ZrAsBr, sheet, +2% biaxial strain in its plane by DFT-PBEsol (remark: doubtful) -> electron affinity 4.5 eV
MgY$_4$ScOs$_2$ [R$\bar{3}$m, rhombohedral] by MS2 -> density of states within about 0.2 eV of the Fermi level 0.715 states/eV per atom
MgInAlO$_4$ [R3m, rhombohedral], +1% uniaxial strain along [1-100] by SevenNet-0 (machine-learned potential) -> volume 12 Å³ per atom
PdPtGeSi [Pm, monoclinic], at 5 GPa by PET-OMat-S (machine-learned potential) -> volume 15 Å³ per atom